Calculated properties

crystal & space group & theory & remark & enthalpy of formation [eV per atom] \\
\hline
Rb$_{2}$ZnCl$_{4}$ & I4/mmm & AM05 & - & -1.74 \\
In$_{2}$Ga$_{2}$BAs$_{5}$ & I$\bar{4}$m2 & GAM & - & 0.06 \\
Y$_{3}$NiGa$_{3}$Si$_{2}$ & P$\bar{6}$2m & DFT (r2SCAN) & - & -0.74 \\
PdPtNi$_{2}$ & P4/mmm & hybrid DFT (HSE06) & - & -0.29 \\
ordered PbSe$_{0.75}$Te$_{0.25}$ & R$\bar{3}$m & DFT (PBEsol) & - & -0.49 \\
Ba$_{3}$HfTi$_{2}$O$_{9}$ & P$\bar{3}$m1 & vdW-DF-cx & - & -3.53 \\
ordered Sn$_{0.4}$Ge$_{0.6}$S$_{0.2}$Se$_{0.8}$ & R3m & vdW-DF2 & doubtful: it relaxed to a cell whose proportions differ from the given one's by over 8% & -0.40 \\
FeNi2ZnN & P4/mmm & DFT (PBEsol) & - & -0.21 \\
In$_{3}$AsSb$_{2}$ & P3m1 & r2SCAN+SOC & - & -0.27 \\
Cs$_{2}$RbZn$_{3}$H$_{9}$ & R$\bar{3}$m & DFT (r2SCAN) & - & -0.09 \\
ZrNiAuAl & P$\bar{6}$m2 & r2SCAN+rVV10 & - & -0.62 \\
BaGa$_{2}$As$_{2}$ & R$\bar{3}$m & hybrid DFT (HSE06) & doubtful: it includes the strain energy of another functional's geometry & -0.74 \\
ZrPdSi & P-62m & MACE-MPA-0 (machine-learned potential) & - & -0.95 \\
NaScTe$_{2}$ & R$\bar{3}$m & DFT (PBEsol) & - & -1.18 \\
Y3PdAg2 & P-3m1 & DFT (PBEsol) & - & -0.51 \\
InAl$_{2}$BSb$_{4}$ & Amm2 & DFT (r2SCAN) & - & 0.06 \\
ScSn2 & Cmcm & DFT (r2SCAN) & - & -0.49 \\
LaRu$_{2}$In$_{2}$B & P4/mmm & BEEF-vdW & - & -0.33 \\
Ti$_{2}$Si$_{3}$ & P6$_{3}$/mmc & PET-OMat-S (machine-learned potential) & - & -0.38 \\
Pb$_{3}$GeSn$_{2}$ & P3m1 & PET-OMat-S (machine-learned potential) & - & 0.19 \\
SrBePH & P3m1 & MACE-MPA-0 (machine-learned potential) & - & -0.75 \\
Ba2AuInO4 & P4/mmm & DFT (LDA) & doubtful: it includes the strain energy of another functional's geometry & -2.10 \\
ordered Cd$_{0.2}$Zn$_{0.8}$Se$_{0.8}$Te$_{0.2}$ & Imm2 & PBEsol+D3(BJ) & - & -0.40 \\
BiAlSe$_{3}$ & R3m & r2SCAN+rVV10 & - & -0.63 \\